rev-vdW-DF2//r2SCAN+rVV10 predicts that the reaction [C6H4N3]* + Hf(NMe2)4 → NMe2* + [C6H4N3]Hf(NMe2)3* (Hf(NMe2)4 = tetrakis(dimethylamido)hafnium) at a full inhibitor layer of benzotriazole (bound by benzotriazole + OH* → C6H4N3* + H2O; 4.2 per nm²), less one molecule per cell, on amorphous HfO2 surface with an OH density of 6.7 nm⁻² (1.19 nm² cell) (remark: not checked against measurements; in the adsorbed product the ligand only bridges to the surface; one patch of a glass that a learned potential made) has a reaction energy to the adsorbed products, relative to the separated reactants of -0.78 eV.
optB88-vdW//r2SCAN+rVV10 predicts that the reaction MoO2Cl2 → MoO2Cl* + Cl* at a full inhibitor layer of aniline (bound by aniline → C6H6N* + ½ H2; 3.9 per nm²), less one molecule per cell, on Mo(110)-(2×1)-O (0.5 ML, threefold hollow sites) (1.82 nm² cell) (remark: not checked against measurements; the inhibitors move aside, over an unknown barrier) has a reaction energy to the adsorbed products, relative to the separated reactants of -1.20 eV.
rev-vdW-DF2//r2SCAN+rVV10 predicts that the reaction Hf(MeCp)2Me2 → C14H19Hf* + H* (by C-H scission; Hf(MeCp)2Me2 = dimethylbis(methylcyclopentadienyl)hafnium) on native oxide of molybdenum, modeled as amorphous MoO3 with 4.1 OH per nm² (1.46 nm² cell) (remark: not checked against measurements; one patch of a glass that a learned potential made) has a reaction energy to the adsorbed products, relative to the separated reactants of -0.66 eV.
ωB97M-V//r2SCAN+rVV10 predicts that the reaction C7H5O2* + H* → PhCOOH at a full inhibitor layer of benzoic acid (bound by PhCOOH + OH* → C7H5O2* + H2O; 4.5 per nm²) on amorphous Al2O3 with 7.2 OH per nm² (1.11 nm² cell) (remark: r2SCAN+rVV10 missed its lab check on layers' densities and losses; one patch of a glass that a learned potential made; the slab has a lower form) has a reaction energy with products adsorbed of 1.00 eV, a ΔE_rxn to the separated products of 1.69 eV and a by-product desorption energy of 0.69 eV.